DFT results

| Compound | Case | Method | Al-I distance (bond that the reaction forms) [Å] | Al-I Mayer bond order (bond that the reaction forms) |
|---|---|---|---|---|
| prereaction complex for the ligand exchange TaH2I3(g) + AlH3(g) → TaH3I2(g) + AlH2I(g) | singlet state | ωB97X-D3(BJ) | 3.57 | 0.00 |